DFT results

- clean Rh(111), ordered monolayer of the sulfonic acid C18H38O3S (R-SO3H → RSO3* + ½ H2, R = octadecyl): BEEF-vdW on rev-vdW-DF2 geometries (remark: this kind of calculation missed its lab check) surface coverage that minimizes the energy per molecule (out of 3.22, 4.02 and 4.6) 3.22 molecules/nm²
- SrF2(111) surface, reaction Sr(NMe2)* + F* + HNMe2(g) → Sr(NMe2)2* + HF(g) at a top Sr atom (originally bonded to 7 F), simulation cell with a 1.29 nm² cross-section parallel to the surface: RPBE//r²SCAN+rVV10 (remark: not checked against measurements) energy change on ligand uptake 2.71 eV
- diffusion of the pair of substitutional Cl and a vacancy on Co sites in bulk CoSi2: DFT-PBEsol (remark: the same calculation in r2SCAN missed its lab check; a path might leave an antisite behind) E_mig 2.62 eV
- Al7BN8 (Cm), Pt on Al's site, an ordered alloy, on the 4b site with 4 N neighbours at a mean 1.90 Å: r²SCAN with HSE06 band edges (remark: spin-orbit coupling matters here, and is left out; less sure for a partly filled d or f shell; an unsure finite-size correction; the host's gap may be too narrow) (2−/3−) CTL above the VBM 3.56 eV, (2−/3−) CTL below the CBM 1.53 eV